Task: estimate the r²SCAN result for the NdPd2O4 (110) surface (space group I4_1/a, #88).
Answer: surface energy 1.5 J/m2

Task: estimate the DD-r²SCANH with spin-orbit coupling result for AgCd2InS4 (space group Cm, #8).
Answer: excess of the least direct gap over the band gap by DD-r2SCANH 0.00 eV

Q: What does r²SCAN+rVV10 give for NaAlPH (space group P6_3mc, #186)?
A: The energy of formation is -0.6 eV/atom.

Q: What does r²SCAN give for the SrGa2O4 (10-1) surface (space group P2_1/c, #14)?
A: The surface energy is 1.2 J/m2.

Q: What does r²SCAN give for Mg2Pd3In3 (space group R-3m, #166)?
A: The ratio of the second-greatest to the greatest of the three principal plasma energies is 1, the share of sunlight that a flat surface absorbs is 24 %, the transmittance of daylight through a film 10 nm thick is 46 %, the plasmonic quality −ε1/ε2 at 633 nm is 2.03, the reflectance at 633 nm is 82 % and the contrast of the reflectance between polarisations at 633 nm is 11 points.

Task: estimate the r²SCAN result for Hf2NbC3 (space group Immm, #71).
Answer: energy of formation -1.0 eV/atom

Q: What does r²SCAN+U give for NiIrSbO6 (space group P4_2nm, #102)?
A: The volume is 11 Å³/atom.

Task: estimate the r²SCAN result for the TaVB3 (131) surface (space group Cmcm, #63).
Answer: surface energy 2.6 J/m2

Q: What does r²SCANh give for m-ZrO2?
A: The static permittivity is 19.
Experiment gives it a static permittivity of 25 (monoclinic).

Q: What does r²SCAN give for Y2CuAl3 (space group Cm, #8)?
A: The density is 4.40 g/cm³, the energy above competing phases is 32 meV/atom, the cohesive energy is 4.32 eV/atom and the states at Fermi level is 0.48 per eV per atom.

Task: estimate the r²SCAN result for Cu3TaTe2Se2 (space group Cmm2, #35).
Answer: energy of formation -0.5 eV/atom

Q: What does r²SCAN+rVV10 give for Cs3KHg2F9 (space group P-3m1, #164)?
A: The density is 5.73 g/cm³, the energy above competing phases is 7 meV/atom, the cohesive energy is 3.21 eV/atom and the states at Fermi level is 0.19 per eV per atom.

Q: What does r²SCAN give for Pr3NiGa (space group Pmc21) (spin-orbit: if heavy)?
A: The resistivity at 300 K of a square wire 8 nm wide in r2SCAN, with any correction for spin-orbit coupling is 193.4 μΩ cm.

Q: What does HSE06 with spin-orbit coupling where it matters, at 300 K give for SnO (space group Cmce, #64)?
A: The density-of-states mass of the holes in HSE06 is 1.64 mₑ.

Task: estimate the r²SCAN+rVV10 result for Dy3GaO6 (space group Cmc21).
Answer: energy of formation -3.5 eV/atom

Task: estimate the r²SCAN result for Zn2SiO4-III (space group Pnma, #62).
Answer: lattice thermal conductivity in its best direction at 300 K by the Boltzmann equation in r2SCAN 12.72 W/(m K)